| Compound | Space group | Case | Method | Remark | Result |
|---|---|---|---|---|---|
| K₄ICl₃ | Pm3̄m | - | PBEsol | - | mean atomic volume 34.3 Å3/atom |
| Ti₅Ge₃ | P6₃/mcm | neutral Geᵢ, 32-atom host supercell, Ti-rich regime | PET-OMAD-S (machine-learned potential) | - | defect formation energy 1.41 eV |
| LiPd₂Mn | Fm3̄m | (110) slab, 4.3 Å thin film | r²SCAN | doubtful | density of electronic states g(E) within roughly 0.2 eV on either side of the Fermi level 0.358 states/eV per atom |
| Cu₃NiCo₂ | P3̄m1 | Pd_Co, 12.5% Pd doping | PBE | - | a 2.534 Å; lattice constant c 12.56 Å; average distance from the dopant site to its 12 nearest neighbors 2.562 Å; change in cell volume per atom 2.026 % |